Relaxed structures from a DFT study of interstitial O near the interface of SiO2 on the polar faces of GaN

They can include metastable forms and reference structures, such as a clean host or a free molecule. Learned potentials proposed many of the starting structures, and made any amorphous part.

A periodic cell (Ga79H6N75O74Si33, charge -2), relaxed in r2SCAN:
267
Lattice="11.4786 0 0 -0.4415 11.4701 0 0.483 -0.349 25.1699" pbc="T T T"
N 8.464 7.253 0.429
N 2.305 8.875 0.428
N 9.43 4.176 0.582
N 5.398 8.046 0.61
N 4.611 11.138 0.583
N 6.236 4.913 0.655
N 3.227 5.76 0.678
N 0.118 6.502 0.688
N 7.742 10.456 0.736
N 1.034 3.498 0.836
N 10.721 9.601 0.801
N 1.906 0.489 0.853
N 10.334 1.223 0.863
N 7.201 1.982 0.868
N 4.138 2.757 0.968
Ga 8.032 5.418 1.103
Ga 10.258 7.769 1.208
Ga 7.174 8.653 1.18
Ga 4.093 9.37 1.242
Ga 11.13 4.759 1.341
Ga 5.011 6.241 1.344
Ga 1.886 7.083 1.259
Ga 1.04 10.116 1.335
Ga 6.769 0.17 1.372
Ga 3.746 0.917 1.359
Ga 8.989 2.466 1.405
Ga 2.785 4.029 1.439
Ga 0.576 1.738 1.496
Ga 5.904 3.261 1.548
Ga 9.46 10.927 1.464
N 8.13 5.417 3.012
N 7.188 8.705 3.059
N 1.891 7.079 3.235
N 10.239 7.804 3.224
N 4.128 9.326 3.227
N 6.756 0.187 3.323
N 3.701 0.927 3.33
N 11.173 4.754 3.296
N 4.972 6.284 3.259
N 1.03 10.093 3.287
N 0.595 1.713 3.41
N 8.97 2.454 3.354
N 5.901 3.283 3.449
N 2.78 4.01 3.367
N 9.44 10.886 3.385
Ga 8.42 7.265 3.589
Ga 9.385 4.27 3.906
Ga 3.237 5.814 3.937
Ga 0.115 6.558 3.905
Ga 2.387 8.839 3.933
Ga 7.642 10.365 3.92
Ga 1.93 0.413 3.956
Ga 10.297 1.203 4.014
Ga 7.192 1.965 4.006
Ga 4.129 2.733 4.002
Ga 1.016 3.511 3.997
Ga 6.409 5.172 4.041
Ga 5.572 8.003 3.99
Ga 10.736 9.565 3.952
Ga 4.562 11.089 3.957
O 7.173 6.905 4.841
N 1.896 0.428 5.907
N 7.179 1.921 5.946
N 4.067 2.711 5.949
N 0.985 3.506 5.933
N 9.349 4.296 5.868
N 3.231 5.799 5.889
N 0.149 6.566 5.876
N 2.329 8.862 5.899
N 10.752 9.604 5.907
N 7.626 10.313 5.88
N 4.541 11.125 5.927
N 10.276 1.194 5.958
N 6.243 4.933 6.008
N 5.331 8.118 5.975
Ga 3.655 0.928 6.545
Ga 8.932 2.5 6.531
Ga 2.761 4.032 6.538
Ga 11.117 4.792 6.52
Ga 1.923 7.065 6.524
Ga 9.384 10.842 6.534
Ga 6.766 0.129 6.563
Ga 0.582 1.706 6.553
Ga 5.847 3.196 6.6
Ga 8 5.566 6.572
Ga 4.996 6.295 6.596
Ga 7.166 8.514 6.551
Ga 4.074 9.362 6.615
Ga 1.022 10.132 6.553
Ga 10.387 7.854 6.661
N 8.63 7.337 6.775
N 6.771 0.179 8.53
N 3.664 0.945 8.503
N 0.61 1.699 8.521
N 8.937 2.474 8.468
N 2.748 4.051 8.479
N 11.141 4.772 8.471
N 1.948 7.066 8.47
N 1.056 10.159 8.526
N 9.416 10.863 8.488
N 5.849 3.229 8.552
N 8.009 5.442 8.623
N 5.003 6.298 8.579
N 7.116 8.655 8.6
N 4.098 9.361 8.594
N 10.432 7.889 8.676
Ga 8.518 7.318 8.839
Ga 10.264 1.208 9.036
Ga 4.061 2.762 9.075
Ga 0.998 3.519 9.114
Ga 0.214 6.525 9.109
Ga 4.559 11.167 9.135
Ga 1.946 0.438 9.193
Ga 7.183 1.973 9.159
Ga 9.378 4.239 9.157
Ga 3.242 5.804 9.202
Ga 5.445 8.064 9.248
Ga 2.322 8.831 9.165
Ga 10.79 9.683 9.188
Ga 7.66 10.372 9.201
Ga 6.277 4.999 9.282
N 10.274 1.226 10.947
N 4.016 2.802 10.961
N 0.178 6.537 11.02
N 7.156 1.977 11.125
N 0.971 3.492 11.093
N 9.397 4.204 11.083
N 3.218 5.811 11.13
N 2.347 8.831 11.117
N 4.541 11.185 11.118
N 8.488 7.314 11.162
N 10.812 9.629 11.173
N 7.741 10.414 11.152
N 1.964 0.444 11.291
N 6.242 4.994 11.32
Ga 10.282 7.797 11.306
N 5.458 8.08 11.286
Ga 0.531 1.687 11.493
Ga 4.111 9.376 11.49
Ga 6.8 0.183 11.743
Ga 8.948 2.448 11.745
Ga 5.752 3.159 11.736
Ga 11.136 4.796 11.683
Ga 9.52 10.948 11.734
Ga 3.778 1.091 11.751
Ga 2.737 4.039 11.785
Ga 8.088 5.501 11.758
Ga 1.879 7.034 11.864
Ga 7.273 8.639 11.887
Ga 1.078 10.081 11.925
Ga 4.916 6.293 11.991
O 4.871 2.035 13.214
O 10.776 0.045 13.319
H 2.678 3.928 13.306
O 11.113 5.244 13.433
H 1.749 6.967 13.374
O 6.573 -0.167 13.478
O 8.954 1.942 13.494
O 8.412 5.223 13.516
O 7.358 8.954 13.699
O 1.411 9.709 13.663
O 4.754 6.317 13.829
Si 9.757 0.817 14.337
Si 9.792 5.309 14.328
Si 6.979 10.339 14.448
Si 4.93 2.397 14.815
O 6.084 3.557 14.9
Si 2.333 9.458 14.938
O 3.451 10.648 14.943
O 8.32 11.144 14.944
O 3.164 8.069 14.973
Si 3.893 6.633 15.153
O 9.747 6.684 15.239
O 3.468 2.909 15.294
O 9.882 4.094 15.385
O 2.749 5.471 15.379
O 10.605 1.539 15.524
O 5.969 10.164 15.728
O 5.353 1.167 15.768
O 0.909 3.456 15.8
Si 2.439 3.983 15.943
O 7.434 5.715 16.015
Si 4.636 11.049 15.978
Si 10.846 3.037 16.1
Si 6.814 4.206 16.199
O 1.478 9.527 16.295
Si 8.613 6.812 16.376
O 4.774 6.722 16.56
O 8.235 8.391 16.598
O 7.845 3.133 16.828
O 10.453 9.867 16.87
O 5.632 4.378 17.304
O 2.688 4.012 17.522
Si 0.451 9.582 17.504
Si 8.97 9.563 17.461
O 4.099 10.777 17.481
O 10.341 3.053 17.666
O 8.014 10.853 17.709
O 9.156 6.352 17.84
Si 5.281 5.864 17.858
Si 8.777 3.048 18.159
O 0.49 8.17 18.322
O 0.894 10.796 18.503
O 6.626 6.36 18.668
Si 2.749 4.809 18.904
O 4.086 5.733 18.942
Si 4.765 -0.211 19.008
Si 7.911 0.179 19.031
O 8.46 1.691 18.963
Si 8.16 5.892 19.037
O 9.321 9.09 18.981
O 6.322 0.16 19.148
O 8.359 4.281 19.142
O 1.46 5.771 19.084
O 3.93 1.159 19.263
Si 0.986 7.242 19.558
Si 1.117 -0.187 20.042
O 2.802 3.624 19.984
O 3.89 10.04 20
O 2.267 7.95 20.239
O 1.61 1.328 20.332
Si 3.068 2.069 20.302
Si 9.387 10.021 20.316
O 8.612 6.58 20.421
O 8.038 10.899 20.359
O 10.585 11.106 20.362
O 11.248 7.013 20.62
Si 2.777 9.318 20.94
O 1.509 10.323 21.035
Si 9.795 7.299 21.26
O 9.573 8.894 21.436
O 3.928 2.175 21.659
O 5.315 0.026 22.311
O 3.207 8.923 22.454
Si 4.827 1.471 22.788
O 9.658 6.739 22.789
O 5.723 8.974 23.334
O 4.909 4.472 23.447
O 11.069 4.621 23.427
O 6.056 2.239 23.512
O 9.844 2.234 23.474
O 2.325 5.06 23.52
O 1.101 7.674 23.509
O 8.364 4.373 23.562
O 6.986 6.603 23.589
O 7.787 -0.21 23.681
O 1.164 1.218 23.714
O 4.273 6.912 23.737
O 8.336 8.697 23.744
O 9.936 10.701 23.72
Si 2.279 8.716 23.792
Ga 5.608 10.707 23.758
Si 9.821 3.763 23.943
Ga 6.596 4.002 23.919
Ga 0.761 5.909 23.902
Si 8.532 7.112 23.884
O 1.658 10.228 23.864
O 3.723 1.054 23.961
Si 5.724 7.577 24.026
Ga 10.894 0.925 24.067
Si 3.777 5.389 24.056
Si 8.465 10.242 24.149
Si 2.336 0.3 24.27
H 7.635 1.609 25.013
H 1.534 3.088 24.983
H 11.165 9.372 24.954
H 4.704 2.431 25.123

A periodic cell (Ga79H6N75O74Si33, charge +1, net moment 1 μB), relaxed in r2SCAN:
267
Lattice="11.4786 0 0 -0.4415 11.4701 0 0.483 -0.349 25.1699" pbc="T T T"
N 2.291 8.838 0.424
N 8.446 7.187 0.487
N 9.389 4.147 0.648
N 4.584 11.1 0.587
N 6.21 4.858 0.695
N 3.212 5.721 0.693
N 0.115 6.46 0.68
N 5.391 8 0.658
N 1.876 0.45 0.835
N 0.999 3.458 0.836
N 10.701 9.565 0.796
N 7.712 10.361 0.823
N 10.307 1.173 0.882
N 7.184 1.915 0.876
N 4.088 2.708 0.947
Ga 7.99 5.368 1.144
Ga 1.873 7.05 1.24
Ga 10.269 7.733 1.171
Ga 4.058 9.338 1.2
Ga 3.705 0.869 1.328
Ga 11.111 4.727 1.334
Ga 4.985 6.192 1.343
Ga 7.165 8.563 1.255
Ga 1.022 10.082 1.3
Ga 6.741 0.107 1.369
Ga 8.968 2.41 1.408
Ga 2.75 3.988 1.419
Ga 0.553 1.693 1.482
Ga 5.859 3.169 1.493
Ga 9.444 10.88 1.477
N 8.025 5.396 3.131
N 1.884 7.038 3.236
N 10.257 7.773 3.195
N 7.176 8.534 3.236
N 4.087 9.305 3.214
N 6.74 0.105 3.334
N 3.666 0.877 3.315
N 11.129 4.719 3.305
N 4.98 6.25 3.297
N 1.012 10.062 3.268
N 0.572 1.672 3.408
N 8.94 2.409 3.366
N 5.846 3.168 3.412
N 2.753 3.974 3.357
N 9.408 10.83 3.408
Ga 8.486 7.187 3.543
Ga 9.363 4.207 3.926
Ga 6.291 4.969 3.941
Ga 3.205 5.765 3.934
Ga 0.107 6.515 3.887
Ga 5.41 8.039 3.911
Ga 2.339 8.809 3.917
Ga 10.737 9.54 3.935
Ga 1.902 0.372 3.951
Ga 10.283 1.156 4.011
Ga 7.175 1.888 3.99
Ga 4.062 2.665 3.982
Ga 0.987 3.47 3.985
Ga 7.628 10.312 3.963
Ga 4.53 11.071 3.95
O 8.345 6.705 5.416
N 1.897 0.403 5.909
N 7.157 1.931 5.934
N 4.042 2.683 5.937
N 0.982 3.474 5.92
N 9.377 4.169 5.893
N 6.238 4.947 5.904
N 3.23 5.765 5.886
N 0.117 6.529 5.874
N 5.428 8.055 5.899
N 2.341 8.829 5.888
N 10.794 9.619 5.894
N 7.617 10.395 5.927
N 4.533 11.09 5.923
N 10.295 1.147 5.961
N 8.615 7.745 6.238
Ga 8.942 2.389 6.54
Ga 11.133 4.732 6.535
Ga 1.921 7.035 6.508
Ga 6.724 0.172 6.577
Ga 3.64 0.894 6.561
Ga 0.593 1.682 6.567
Ga 5.798 3.176 6.555
Ga 2.736 3.998 6.555
Ga 7.963 5.198 6.635
Ga 4.981 6.272 6.58
Ga 10.486 7.897 6.646
Ga 4.087 9.316 6.578
Ga 1.049 10.124 6.586
Ga 9.418 10.826 6.561
Ga 7.036 8.739 6.701
N 1.931 7.051 8.436
N 6.754 0.152 8.536
N 3.641 0.908 8.513
N 0.603 1.675 8.525
N 8.914 2.455 8.468
N 5.836 3.235 8.503
N 2.713 4.016 8.497
N 11.136 4.724 8.476
N 8.03 5.515 8.529
N 4.989 6.284 8.542
N 9.43 10.813 8.511
N 10.304 7.822 8.561
N 7.16 8.601 8.62
N 4.119 9.321 8.552
N 1.02 10.107 8.565
Ga 10.27 1.179 9.035
Ga 0.18 6.512 9.041
Ga 4.04 2.733 9.079
Ga 9.382 4.217 9.148
Ga 4.537 11.136 9.148
Ga 7.154 1.958 9.151
Ga 0.973 3.462 9.198
Ga 3.212 5.774 9.19
Ga 8.512 7.308 9.189
Ga 2.331 8.803 9.164
Ga 7.672 10.383 9.225
Ga 1.909 0.411 9.251
Ga 6.245 4.989 9.259
Ga 5.428 8.034 9.263
Ga 10.759 9.577 9.266
N 10.23 1.193 10.908
N 0.233 6.522 10.895
N 3.982 2.769 10.958
N 7.119 1.967 11.095
N 9.352 4.215 11.074
N 3.225 5.773 11.11
N 2.369 8.806 11.11
N 4.53 11.16 11.127
N 0.895 3.437 11.219
N 8.505 7.277 11.165
N 7.741 10.388 11.157
N 1.926 0.418 11.3
N 6.213 4.965 11.256
N 5.47 8.061 11.265
N 10.787 9.501 11.285
Ga 4.117 9.356 11.532
Ga 11.104 4.848 11.631
Ga 6.791 0.176 11.735
Ga 0.429 1.581 11.734
Ga 8.917 2.424 11.682
Ga 5.713 3.129 11.746
Ga 10.347 7.598 11.689
Ga 9.536 10.925 11.723
Ga 3.745 1.061 11.767
Ga 2.713 4.008 11.807
Ga 8.013 5.462 11.777
Ga 1.898 7.005 11.815
Ga 7.268 8.625 11.905
Ga 1.095 10.046 11.943
Ga 4.907 6.271 11.984
O 10.613 6.057 13.063
O 10.971 0.359 13.205
O 4.878 2.046 13.214
H 2.726 3.948 13.33
H 1.683 6.932 13.321
O 8.926 1.995 13.441
O 6.631 -0.17 13.466
O 8.169 5.318 13.563
O 7.407 8.935 13.697
O 1.47 9.779 13.681
O 4.804 6.359 13.802
Si 9.82 0.944 14.274
Si 9.589 5.59 14.256
Si 7.075 10.355 14.422
O 8.506 11.12 14.74
Si 4.956 2.431 14.824
O 6.056 3.643 14.87
O 3.176 8.086 14.894
O 10.13 4.253 14.957
Si 2.397 9.502 14.957
O 3.559 10.65 14.956
Si 3.933 6.675 15.131
O 3.503 2.919 15.333
O 2.813 5.494 15.332
O 9.619 6.839 15.282
O 10.569 1.694 15.489
O 5.436 1.207 15.749
O 0.973 3.515 15.678
O 6.11 10.244 15.731
Si 10.886 3.223 15.946
Si 2.486 4.028 15.938
O 7.37 5.846 16.031
Si 4.743 11.086 15.985
Si 6.773 4.32 16.165
O 1.55 9.569 16.317
Si 8.514 6.953 16.447
O 4.785 6.797 16.541
O 7.899 3.299 16.704
O 8.184 8.531 16.66
O 10.503 9.872 16.847
O 5.613 4.449 17.296
O 10.344 3.378 17.48
O 2.616 4.105 17.523
Si 0.492 9.588 17.511
Si 9.026 9.657 17.489
O 4.224 10.807 17.488
O 8.118 10.983 17.677
Si 5.263 5.94 17.858
O 9.112 6.475 17.872
Si 8.813 3.212 18.051
O 0.516 8.155 18.289
O 0.901 10.784 18.544
O 6.594 6.437 18.685
O 8.575 1.825 18.827
Si 2.742 4.865 18.925
O 4.054 5.825 18.916
Si 4.875 -0.177 19.019
Si 8.009 0.322 18.988
O 9.385 9.203 19.011
O 6.418 0.278 19.136
O 8.34 4.367 19.095
Si 8.125 5.975 19.062
O 1.451 5.798 19.21
O 3.984 1.156 19.28
Si 0.984 7.3 19.586
O 2.908 3.66 19.968
O 4.029 10.043 19.997
Si 1.19 -0.136 20.068
O 2.255 8.057 20.237
O 1.629 1.409 20.272
Si 3.113 2.097 20.282
O 8.145 11.084 20.336
Si 9.428 10.108 20.363
O 8.586 6.627 20.458
O 10.695 11.098 20.508
O 11.225 7.142 20.644
Si 2.87 9.383 20.931
O 1.694 10.486 21.065
Si 9.764 7.369 21.285
O 9.462 8.951 21.48
O 3.934 2.175 21.672
O 5.348 0.016 22.299
O 3.244 8.931 22.459
Si 4.821 1.446 22.782
O 9.663 6.748 22.81
O 5.727 8.939 23.38
O 4.911 4.454 23.458
O 11.056 4.566 23.487
O 2.32 5.003 23.538
O 1.122 7.621 23.488
O 6.034 2.207 23.559
O 9.776 2.193 23.56
O 8.358 4.387 23.623
O 6.966 6.542 23.628
O 1.123 1.177 23.716
Ga 5.593 10.679 23.746
O 7.779 -0.258 23.779
O 4.26 6.889 23.775
O 8.3 8.621 23.831
Si 2.282 8.683 23.756
O 9.91 10.629 23.803
O 3.704 0.983 23.939
Ga 6.587 3.971 23.917
Ga 0.759 5.868 23.878
Si 8.518 7.036 23.91
O 1.613 10.172 23.87
Si 9.796 3.73 23.991
Ga 10.857 0.871 24.068
Si 3.769 5.356 24.057
Si 5.72 7.537 24.051
Si 2.304 0.252 24.24
Si 8.439 10.163 24.216
H 7.634 1.528 25.019
H 1.495 3.053 24.981
H 11.134 9.364 24.952
H 4.648 2.383 25.101

A periodic cell (Ga79H6N75O74Si33, charge +2), relaxed in r2SCAN:
267
Lattice="11.4786 0 0 -0.4415 11.4701 0 0.483 -0.349 25.1699" pbc="T T T"
N 2.323 8.851 0.419
N 8.479 7.204 0.494
N 4.612 11.117 0.582
N 9.405 4.184 0.703
N 6.267 4.89 0.739
N 3.242 5.74 0.702
N 0.145 6.488 0.689
N 5.426 8.017 0.661
N 1.914 0.466 0.831
N 1.042 3.469 0.825
N 10.734 9.568 0.797
N 7.741 10.365 0.827
N 10.342 1.184 0.881
N 7.21 1.928 0.871
N 4.13 2.728 0.948
Ga 8.031 5.44 1.218
Ga 1.904 7.071 1.235
Ga 10.28 7.742 1.201
Ga 4.09 9.354 1.186
Ga 3.741 0.887 1.319
Ga 11.164 4.745 1.302
Ga 5.013 6.215 1.342
Ga 7.209 8.562 1.277
Ga 1.053 10.095 1.284
Ga 6.771 0.115 1.351
Ga 8.994 2.411 1.376
Ga 2.792 4.004 1.415
Ga 0.59 1.704 1.465
Ga 5.897 3.189 1.493
Ga 9.477 10.886 1.459
N 1.92 7.046 3.237
N 10.286 7.785 3.205
N 7.195 8.554 3.243
N 4.109 9.32 3.204
N 6.765 0.131 3.325
N 3.701 0.898 3.317
N 11.191 4.724 3.292
N 8.09 5.503 3.268
N 5.005 6.264 3.298
N 1.046 10.074 3.259
N 0.608 1.678 3.395
N 8.968 2.418 3.362
N 5.888 3.196 3.418
N 2.797 3.981 3.359
N 9.439 10.84 3.392
Ga 9.424 4.212 3.772
Ga 8.535 7.315 3.848
Ga 1.939 0.376 3.937
Ga 6.318 4.997 3.927
Ga 3.237 5.775 3.933
Ga 0.143 6.532 3.86
Ga 5.428 8.058 3.898
Ga 2.368 8.819 3.905
Ga 10.772 9.547 3.913
Ga 7.65 10.331 3.934
Ga 4.559 11.081 3.934
Ga 10.322 1.155 3.978
Ga 7.197 1.902 3.977
Ga 4.108 2.679 3.987
Ga 1.039 3.463 3.962
O 9.451 4.178 5.8
N 8.539 7.349 5.827
N 1.921 0.378 5.902
N 10.323 1.15 5.935
N 7.185 1.936 5.929
N 1.028 3.445 5.905
N 6.371 5.007 5.908
N 3.264 5.758 5.896
N 0.125 6.509 5.858
N 5.441 8.045 5.889
N 2.361 8.819 5.879
N 10.774 9.558 5.878
N 7.648 10.349 5.901
N 4.558 11.086 5.909
N 4.119 2.7 5.954
Ga 8.154 5.568 6.269
Ga 3.672 0.892 6.545
Ga 8.945 2.326 6.525
Ga 11.255 4.733 6.514
Ga 1.929 7.035 6.489
Ga 10.295 7.809 6.519
Ga 7.181 8.589 6.546
Ga 9.434 10.799 6.524
Ga 6.751 0.133 6.556
Ga 0.626 1.654 6.554
Ga 5.887 3.238 6.577
Ga 2.788 3.987 6.55
Ga 5.021 6.274 6.578
Ga 4.118 9.309 6.562
Ga 1.038 10.081 6.56
N 8.353 5.147 8.141
N 8.94 2.29 8.431
N 11.148 4.666 8.437
N 1.887 7.031 8.42
N 6.729 0.177 8.515
N 3.641 0.89 8.501
N 0.619 1.644 8.513
N 5.846 3.257 8.538
N 2.726 3.999 8.498
N 10.226 7.788 8.478
N 7.127 8.689 8.511
N 4.104 9.307 8.539
N 1.014 10.08 8.543
N 9.438 10.758 8.48
N 4.972 6.273 8.561
N 7.675 5.845 8.939
Ga 10.315 1.073 9.027
Ga 0.114 6.502 9.001
Ga 4.04 2.694 9.087
Ga 9.518 3.931 9.148
Ga 2.322 8.781 9.143
Ga 4.53 11.117 9.136
Ga 1.917 0.375 9.238
Ga 7.141 1.949 9.164
Ga 1.012 3.415 9.204
Ga 3.158 5.775 9.192
Ga 5.435 8.047 9.226
Ga 10.765 9.53 9.219
Ga 7.647 10.429 9.173
Ga 8.475 7.601 9.273
Ga 5.995 4.923 9.499
N 10.222 1.168 10.896
N 0.197 6.502 10.854
N 3.974 2.742 10.969
N 9.329 4.179 11.025
N 7.102 1.956 11.106
N 3.202 5.76 11.112
N 2.354 8.784 11.088
N 7.726 10.37 11.12
N 4.519 11.139 11.117
N 0.88 3.414 11.213
N 8.49 7.297 11.195
N 5.462 8.04 11.245
N 1.913 0.392 11.283
N 10.777 9.47 11.256
N 6.128 4.92 11.418
Ga 4.101 9.334 11.51
Ga 11.086 4.83 11.611
Ga 6.78 0.15 11.726
Ga 0.417 1.548 11.739
Ga 8.901 2.388 11.694
Ga 7.981 5.441 11.742
Ga 10.346 7.577 11.711
Ga 9.524 10.894 11.709
Ga 3.725 1.027 11.77
Ga 5.684 3.072 11.849
Ga 2.703 3.987 11.813
Ga 1.865 6.993 11.793
Ga 7.227 8.635 11.93
Ga 1.083 10.023 11.93
Ga 4.853 6.282 12.056
O 10.602 6.034 13.04
O 10.963 0.334 13.19
O 4.841 1.999 13.243
H 2.723 3.943 13.336
H 1.636 6.937 13.298
O 8.936 1.984 13.446
O 6.643 -0.168 13.461
O 8.177 5.271 13.519
O 7.397 8.935 13.706
O 1.469 9.782 13.663
O 4.768 6.437 13.852
Si 9.577 5.565 14.244
Si 9.826 0.926 14.279
Si 7.069 10.357 14.435
O 8.506 11.11 14.745
Si 4.931 2.413 14.853
O 6.028 3.631 14.861
O 10.129 4.235 14.941
O 3.563 10.634 14.942
O 3.079 8.075 14.966
Si 2.365 9.524 14.969
Si 3.885 6.694 15.188
O 9.591 6.827 15.25
O 3.478 2.9 15.345
O 2.804 5.476 15.348
O 10.583 1.68 15.48
O 0.963 3.515 15.694
O 6.099 10.241 15.733
O 5.429 1.195 15.769
Si 10.879 3.212 15.948
Si 2.475 4.016 15.965
O 7.343 5.849 15.995
Si 4.727 11.074 15.995
Si 6.75 4.324 16.155
O 1.51 9.672 16.311
Si 8.493 6.947 16.428
O 4.749 6.815 16.585
O 8.175 8.525 16.649
O 7.88 3.308 16.692
O 10.476 9.888 16.848
O 5.59 4.456 17.282
O 10.323 3.368 17.471
O 2.621 4.084 17.546
Si 0.467 9.63 17.518
Si 9.003 9.654 17.492
O 4.197 10.801 17.491
O 8.079 10.969 17.675
O 9.095 6.457 17.846
Si 5.246 5.936 17.881
Si 8.791 3.207 18.044
O 0.528 8.187 18.276
O 0.86 10.82 18.562
O 6.589 6.43 18.687
O 8.555 1.818 18.811
Si 2.723 4.859 18.944
Si 4.848 -0.161 19.019
Si 7.981 0.32 18.983
O 4.051 5.797 18.951
O 9.373 9.207 19.012
O 6.39 0.296 19.128
O 8.328 4.36 19.092
Si 8.123 5.969 19.055
O 1.435 5.81 19.18
O 3.952 1.17 19.274
Si 0.987 7.315 19.567
O 2.851 3.662 20
O 4.01 10.065 20.003
Si 1.164 -0.137 20.099
O 2.273 8.041 20.223
O 1.628 1.395 20.344
Si 3.102 2.103 20.305
O 8.116 11.081 20.331
O 8.599 6.621 20.445
Si 9.404 10.113 20.366
O 10.665 11.11 20.534
O 11.23 7.17 20.63
Si 2.861 9.374 20.923
O 1.655 10.442 21.07
Si 9.767 7.376 21.274
O 9.439 8.951 21.479
O 3.975 2.201 21.665
O 5.379 0.045 22.297
O 3.264 8.931 22.448
Si 4.86 1.478 22.781
O 9.685 6.748 22.801
O 5.753 8.953 23.378
O 4.942 4.46 23.498
O 11.094 4.573 23.542
O 2.346 5.028 23.548
O 1.136 7.648 23.491
O 6.078 2.232 23.564
O 9.785 2.214 23.631
O 8.393 4.425 23.645
O 6.99 6.547 23.634
O 1.151 1.193 23.718
Si 2.309 8.699 23.749
Ga 5.624 10.694 23.731
O 7.811 -0.251 23.787
O 4.291 6.904 23.779
O 8.328 8.62 23.839
O 9.938 10.635 23.808
O 3.737 1.018 23.938
Ga 6.628 3.999 23.933
Ga 0.786 5.899 23.88
Si 8.547 7.033 23.91
O 1.655 10.193 23.87
Si 9.817 3.758 24.032
Ga 10.887 0.877 24.058
Si 3.796 5.376 24.066
Si 5.753 7.551 24.052
Si 2.342 0.274 24.233
Si 8.467 10.162 24.217
H 11.164 9.348 24.95
H 7.652 1.546 25.014
H 1.546 3.064 24.971
H 4.692 2.403 25.102
